Simulation summary

| formula | space group | system | theory | remark | surface energy γ [J m⁻²] |
|---|---|---|---|---|---|
| orthorhombic ordered In₀.₅Ga₀.₅S | Pmn2₁ | (100)-oriented surface, 7.6 Å slab | DFT (PBE) | doubtful: it includes the strain energy of another functional's geometry | 0.35 |
| B4 ZnO | - | (10-10)-oriented surface, 8.5 Å slab | DFT-LDA | - | 1.40 |